DFT results

When tetragonal Ti2ZnAl intermetallic [P4/mmm] is calculated with r²SCAN (remark: the magnetic order is undecided), the magnetic moment is 0.5 μB/atom.
When hexagonal tungsten iron phosphide W2Fe3P [P63/mmc] is calculated with r²SCAN, the magnetic moment is 0.0 μB/atom.
When hexagonal technetium nitride Tc2N [P63/mmc] is calculated with rev-vdW-DF2, the magnetic moment is 0.0 μB/atom.
When HfZr2Ir3 [Cmcm] is calculated with r²SCAN, the magnetic moment is 0.0 μB/atom.
When rhombohedral calcium iridium oxide Ca4IrO6 [R-3c] is calculated with PBE0 (remark: the magnetic order is undecided), the magnetic moment is 0.1 μB/atom.
When monoclinic Al2Sr2SiO7 [P21] is calculated with r²SCAN, the magnetic moment is 0.0 μB/atom.
When orthorhombic yttrium iridium oxide Y3IrO [Cmcm] is calculated with vdW-DF-cx, the magnetic moment is 0.0 μB/atom.
When tetragonal lanthanum palladium gallium germanide La2Pd4GaGe3 [P-4m2] is calculated with r²SCAN, the magnetic moment is 0.0 μB/atom.